1. AuCaCuSn2 [P2/m], 1 + 1 superlattice: LDA density of states within about 0.4 eV of the Fermi level 0.383 states/eV per atom
2. Cs2I6Ru [Fm-3m]: r²SCAN-L density of states within about 0.4 eV of the Fermi level 0.673 states/eV per atom, spin polarisation near the Fermi level -64.95 %, largest spin moment on one atom 1.353 μB